Computed values

BiF4 (Cmce) / r2SCAN+rVV10, for the best-conducting or the mean polarisation / photon energy at which the imaginary part of the interband dielectric function reaches 1 (highest-conductivity polarization or polarization average): 1.75 eV / lowest plasmon energy ħω_p (highest-conductivity or averaged polarization): 1.62 eV
BaZnAsP (P4/nmm, no. 129) / r2SCAN+rVV10, for the best-conducting or the mean polarisation / photon energy at which the imaginary part of the interband dielectric function reaches 1 (highest-conductivity polarization or polarization average): 0.40 eV / lowest plasmon energy ħω_p (highest-conductivity or averaged polarization): 12.59 eV
TlAgO2 (R-3m, no. 166) / r2SCAN+rVV10, for the best-conducting or the mean polarisation / photon energy at which the imaginary part of the interband dielectric function reaches 1 (highest-conductivity polarization or polarization average): 2.05 eV
NaSnSe2 (R-3m, no. 166) / r2SCAN+rVV10, for the best-conducting or the mean polarisation / photon energy at which the imaginary part of the interband dielectric function reaches 1 (highest-conductivity polarization or polarization average): 1.64 eV / lowest plasmon energy ħω_p (highest-conductivity or averaged polarization): 1.14 eV
NaLi3N (R3m, no. 160) / r2SCAN+rVV10, for the best-conducting or the mean polarisation / photon energy at which the imaginary part of the interband dielectric function reaches 1 (highest-conductivity polarization or polarization average): 1.68 eV / lowest plasmon energy ħω_p (highest-conductivity or averaged polarization): 1.33 eV
TaMoS4 (P3m1, no. 156) / r2SCAN, for the best-conducting or the mean polarisation / photon energy at which the imaginary part of the interband dielectric function reaches 1 (highest-conductivity polarization or polarization average): 0.83 eV / lowest plasmon energy ħω_p (highest-conductivity or averaged polarization): 0.85 eV
SrGaSn (P3m1, no. 156) / r2SCAN, for the best-conducting or the mean polarisation / photon energy at which the imaginary part of the interband dielectric function reaches 1 (highest-conductivity polarization or polarization average): 0.62 eV / lowest plasmon energy ħω_p (highest-conductivity or averaged polarization): 11.87 eV
SrSb (P63/mmc, no. 194) / r2SCAN, for the best-conducting or the mean polarisation / photon energy at which the imaginary part of the interband dielectric function reaches 1 (highest-conductivity polarization or polarization average): 1.86 eV